Computed values

amorphous In-Ga-Zn oxide (In:Ga:Zn = 3:2:1), Ga atom (bonded to 5 O; to 4 O without the defect; 2.41 Å from the defect) at interstitial H (charge -1; as a hydroxyl; nearest metals Ga at 2.4 Å, In at 2.8 Å, In at 2.9 Å, In at 3.1 Å and Ga at 3.1 Å) by LAK on r²SCAN geometries (remark: such values missed their lab check; a learned potential made the glass; metals trap two of the electrons, and in HSE06 such forms are almost never as stable as charge +1; includes a lasting rearrangement of the glass) => ⁷¹Ga quadrupolar coupling constant C_Q -10.2 MHz
amorphous indium gallium zinc oxide with an atomic ratio of In:Ga:Zn = 1:3:2, Ga atom (bonded to 4 O at 1.82 to 1.90 Å) (the higher in coupling of 2 such), sample 1, generated by quenching, no defect introduced by LAK on r²SCAN geometries (remark: such values missed their lab check; a learned potential made the glass) => ⁷¹Ga quadrupolar coupling constant C_Q 26.8 MHz
amorphous indium-gallium oxide (1:2 In:Ga), Ga atom (bonded to 4 O at 1.82 to 1.84 Å), sample 1, generated by quenching, no defect introduced by r2SCAN (remark: such values missed their lab check; a learned potential made the glass) => ⁷¹Ga quadrupolar coupling constant C_Q -12.7 MHz, EFG asymmetry parameter η 0.16
amorphous indium-gallium oxide (1:5 In:Ga), Ga atom (bonded to 4 O; 3.40 Å from the defect) at an O vacancy (charge +2; the missing O was bonded to 1 In and 2 Ga; nearest metals Ga at 2.0 Å, In at 2.4 Å, Ga at 2.5 Å, Ga at 3.4 Å and Ga at 3.7 Å) by LAK on r²SCAN geometries (remark: such values missed their lab check; a learned potential made the glass; the structure isn't a minimum in HSE06; includes a lasting rearrangement of the glass) => ⁷¹Ga quadrupolar coupling constant C_Q 12.5 MHz
a-InGaZnO4 cooled at a rate of 3 × 10¹² K/s, Ga atom (bonded to 5 O; 3.98 Å from the defect) at interstitial H (charge -1; as H on metal; nearest metals Zn at 1.8 Å, In at 1.9 Å, Zn at 2.5 Å, In at 3.4 Å and Zn at 3.5 Å) by HSE06 on r²SCAN geometries (remark: such values missed their lab check; a learned potential made the glass; usually not the lowest form at this charge; includes a lasting rearrangement of the glass) => ⁷¹Ga quadrupolar coupling constant C_Q 13.3 MHz
amorphous Ga-Zn oxide (Ga:Zn = 2:1), Ga atom (bonded to 4 O; 3.97 Å from the defect) at interstitial H (charge +1; as a hydroxyl; nearest metals Zn at 2.3 Å, Ga at 2.4 Å, Zn at 2.6 Å, Zn at 2.8 Å and Ga at 3.1 Å) by HSE06 on r²SCAN geometries (remark: such values missed their lab check; a learned potential made the glass) => ⁷¹Ga quadrupolar coupling constant C_Q 15.5 MHz
amorphous indium gallium zinc oxide with an atomic ratio of In:Ga:Zn = 1:4:1, Ga atom (bonded to 4 O; 2.80 Å from the defect) at interstitial H (charge -1; as a hydroxyl; nearest metals Ga at 2.4 Å, Zn at 2.5 Å, Zn at 2.5 Å, Ga at 2.8 Å and In at 3.0 Å) by HSE06 on r²SCAN geometries (remark: such values missed their lab check; a learned potential made the glass; it may ionize in a larger cell; metals trap two of the electrons, and in HSE06 such forms are almost never as stable as charge +1) => ⁷¹Ga quadrupolar coupling constant C_Q 19.9 MHz
amorphous form of Ga2O3, Ga atom (bonded to 4 O; 3.42 Å from the defect) at an O vacancy holding two H (charge +2; as one H on metal and a hydroxyl; the missing O was bonded to 3 Ga; nearest metals Ga at 1.8 Å, Ga at 1.8 Å, Ga at 2.6 Å, Ga at 3.1 Å and Ga at 3.5 Å) by LAK on r²SCAN geometries (remark: such values missed their lab check; a learned potential made the glass) => ⁷¹Ga quadrupolar coupling constant C_Q -21.8 MHz
amorphous In-Ga-Zn oxide (In:Ga:Zn = 2:2:1), Ga atom (bonded to 4 O; 3.51 Å from the defect) at interstitial H (charge -1; as H on metal; nearest metals In at 1.7 Å, In at 3.1 Å, In at 3.2 Å, Ga at 3.4 Å and Ga at 3.5 Å) by LAK on r²SCAN geometries (remark: such values missed their lab check; a learned potential made the glass; usually not the lowest form at this charge; includes a lasting rearrangement of the glass) => ⁷¹Ga quadrupolar coupling constant C_Q -12.7 MHz
amorphous indium-gallium oxide (1:1 In:Ga), Ga atom (neighbours O at 1.82, 1.82 and 1.97 Å; H at 1.54 Å; nearest metal Ga at 2.91 Å; 1.54 Å from the defect) at an O vacancy holding two H (charge 0; as two H on metals; the missing O was bonded to 1 In and 2 Ga; nearest metals Ga at 1.9 Å, Ga at 2.0 Å, In at 2.2 Å, In at 3.5 Å and Ga at 3.7 Å) by HSE06 on r²SCAN geometries (remark: such values missed their lab check; a learned potential made the glass) => ⁷¹Ga quadrupolar coupling constant C_Q 31.9 MHz, EFG asymmetry parameter η 0.19
amorphous gallium-zinc oxide (5:1 Ga:Zn), Ga atom (bonded to 5 O; 3.28 Å from the defect) at an O vacancy (charge 0; the missing O was bonded to 2 Ga and 2 Zn; nearest metals Zn at 1.6 Å, Ga at 1.6 Å, Zn at 2.2 Å, Ga at 2.3 Å and Ga at 3.2 Å) by HSE06 on r²SCAN geometries (remark: such values missed their lab check; a learned potential made the glass) => ⁷¹Ga quadrupolar coupling constant C_Q -22.6 MHz
amorphous indium gallium zinc oxide with an atomic ratio of In:Ga:Zn = 5:1:3, Ga atom (bonded to 4 O; 3.24 Å from the defect) at an O vacancy holding one H (charge -1; as H on metal; the missing O was bonded to 1 Ga and 2 Zn; nearest metals Zn at 2.0 Å, Zn at 2.0 Å, Ga at 2.1 Å, In at 2.6 Å and Ga at 3.3 Å) by r2SCAN (remark: such values missed their lab check; a learned potential made the glass; metals trap two of the electrons, and in HSE06 such forms are almost never as stable as charge +1) => ⁷¹Ga quadrupolar coupling constant C_Q -9.6 MHz, EFG asymmetry parameter η 0.80
amorphous indium gallium zinc oxide with an atomic ratio of In:Ga:Zn = 2:1:2, Ga atom (bonded to 4 O; 3.94 Å from the defect) at an O vacancy holding one H (charge +1; as H on metal; the missing O was bonded to 2 In and 2 Zn; nearest metals Zn at 1.8 Å, Zn at 1.9 Å, In at 2.2 Å, In at 2.6 Å and Ga at 3.4 Å) by HSE06 on r²SCAN geometries (remark: such values missed their lab check; a learned potential made the glass) => ⁷¹Ga quadrupolar coupling constant C_Q -9.5 MHz
amorphous indium gallium zinc oxide with an atomic ratio of In:Ga:Zn = 3:1:1, Ga atom (bonded to 4 O; 2.72 Å from the defect) at an O vacancy (charge +2; the missing O was bonded to 2 In, 1 Ga and 1 Zn; nearest metals Zn at 2.1 Å, In at 2.5 Å, In at 2.5 Å, Ga at 2.7 Å and In at 3.5 Å) by r2SCAN (remark: such values missed their lab check; a learned potential made the glass; includes a lasting rearrangement of the glass) => ⁷¹Ga quadrupolar coupling constant C_Q 22.1 MHz, EFG asymmetry parameter η 0.11
amorphous Ga-Zn oxide (Ga:Zn = 1:1), Ga atom (bonded to 4 O; 3.62 Å from the defect) at interstitial H (charge -1; as a hydroxyl; nearest metals Zn at 2.5 Å, Ga at 2.6 Å, Zn at 2.6 Å, Zn at 2.6 Å and Zn at 2.6 Å) by LAK on r²SCAN geometries (remark: such values missed their lab check; a learned potential made the glass; it may ionize in a larger cell; metals trap two of the electrons, and in HSE06 such forms are almost never as stable as charge +1; includes a lasting rearrangement of the glass) => ⁷¹Ga quadrupolar coupling constant C_Q -4.9 MHz
amorphous In-Ga-Zn oxide (In:Ga:Zn = 3:1:2), Ga atom (bonded to 4 O at 1.82 to 1.93 Å), defect-free, quenched sample 5 by LAK on r²SCAN geometries (remark: such values missed their lab check; a learned potential made the glass; the sign means little, as η is near 1) => ⁷¹Ga quadrupolar coupling constant C_Q 16.0 MHz
amorphous indium gallium zinc oxide with an atomic ratio of In:Ga:Zn = 1:2:1, Ga atom (bonded to 4 O; 3.16 Å from the defect) at an O vacancy holding one H (charge -1; as H on metal; the missing O was bonded to 1 In, 1 Ga and 1 Zn; nearest metals In at 2.0 Å, Zn at 2.1 Å, Ga at 2.6 Å, Ga at 3.2 Å and Zn at 3.5 Å) by LAK on r²SCAN geometries (remark: such values missed their lab check; a learned potential made the glass; metals trap two of the electrons, and in HSE06 such forms are almost never as stable as charge +1; includes a lasting rearrangement of the glass; the sign means little, as η is near 1) => ⁷¹Ga quadrupolar coupling constant C_Q -22.1 MHz
amorphous indium gallium zinc oxide with an atomic ratio of In:Ga:Zn = 4:2:3, Ga atom (bonded to 4 O; 2.67 Å from the defect) at interstitial H (charge -1; as H on metal; nearest metals In at 1.8 Å, Ga at 2.3 Å, Ga at 2.7 Å, Zn at 2.8 Å and Zn at 3.0 Å) by HSE06 on r²SCAN geometries (remark: such values missed their lab check; a learned potential made the glass; usually not the lowest form at this charge) => ⁷¹Ga quadrupolar coupling constant C_Q -12.1 MHz
amorphous gallium-zinc oxide (1:5 Ga:Zn), Ga atom (bonded to 4 O; 2.28 Å from the defect) at interstitial H (charge -1; as a hydroxyl; nearest metals Zn at 2.2 Å, Ga at 2.3 Å, Zn at 2.5 Å, Zn at 2.6 Å and Zn at 2.7 Å) by HSE06 on r²SCAN geometries (remark: such values missed their lab check; a learned potential made the glass; metals trap two of the electrons, and in HSE06 such forms are almost never as stable as charge +1; includes a lasting rearrangement of the glass) => ⁷¹Ga quadrupolar coupling constant C_Q 20.6 MHz
amorphous indium-gallium oxide (3:1 In:Ga), Ga atom (bonded to 4 O; 3.14 Å from the defect) at interstitial H (charge -1; as H on metal; nearest metals In at 1.8 Å, In at 1.9 Å, Ga at 3.1 Å, In at 3.2 Å and In at 3.4 Å) by LAK on r²SCAN geometries (remark: such values missed their lab check; a learned potential made the glass; usually not the lowest form at this charge; includes a lasting rearrangement of the glass) => ⁷¹Ga quadrupolar coupling constant C_Q -10.9 MHz
amorphous indium gallium zinc oxide with an atomic ratio of In:Ga:Zn = 2:3:1, Ga atom (bonded to 4 O at 1.89 Å), sample 1, generated by quenching, no defect introduced by r2SCAN (remark: such values missed their lab check; a learned potential made the glass) => ⁷¹Ga quadrupolar coupling constant C_Q -20.7 MHz, EFG asymmetry parameter η 0.23
amorphous indium gallium zinc oxide with an atomic ratio of In:Ga:Zn = 2:1:1, Ga atom (bonded to 5 O at 1.88 to 2.12 Å), sample 1, generated by quenching, no defect introduced by r2SCAN (remark: such values missed their lab check; a learned potential made the glass) => ⁷¹Ga quadrupolar coupling constant C_Q -26.6 MHz, EFG asymmetry parameter η 0.30
amorphous In-Ga-Zn oxide (In:Ga:Zn = 10:1:1), Ga atom (bonded to 6 O; 3.51 Å from the defect) at interstitial H (charge -1; as H on metal; nearest metals In at 1.8 Å, In at 2.7 Å, In at 2.7 Å, In at 3.1 Å and In at 3.1 Å) by HSE06 on r²SCAN geometries (remark: such values missed their lab check; a learned potential made the glass; usually not the lowest form at this charge) => ⁷¹Ga quadrupolar coupling constant C_Q 23.4 MHz
amorphous indium gallium zinc oxide with an atomic ratio of In:Ga:Zn = 1:3:6, Ga atom (neighbours O at 1.82, 1.84 and 1.85 Å; H at 1.70 Å; nearest metal Zn at 2.95 Å; 1.7 Å from the defect) at an O vacancy holding one H (charge +1; as H on metal; the missing O was bonded to 1 In, 1 Ga and 2 Zn; nearest metals Ga at 1.9 Å, Zn at 2.0 Å, Zn at 2.4 Å, In at 2.8 Å and Zn at 3.6 Å) by HSE06 on r²SCAN geometries (remark: such values missed their lab check; a learned potential made the glass) => ⁷¹Ga quadrupolar coupling constant C_Q 26.3 MHz, EFG asymmetry parameter η 0.16
amorphous indium-gallium oxide (2:1 In:Ga), Ga atom (bonded to 6 O at 1.90 to 2.13 Å), sample 2, generated by quenching, no defect introduced by LAK on r²SCAN geometries (remark: such values missed their lab check; a learned potential made the glass) => ⁷¹Ga quadrupolar coupling constant C_Q 8.8 MHz
amorphous indium gallium zinc oxide with an atomic ratio of In:Ga:Zn = 1:1:2, Ga atom (bonded to 4 O at 1.83 to 1.95 Å), sample 3, generated by quenching, no defect introduced by r2SCAN (remark: such values missed their lab check; a learned potential made the glass) => ⁷¹Ga quadrupolar coupling constant C_Q -26.9 MHz, EFG asymmetry parameter η 0.67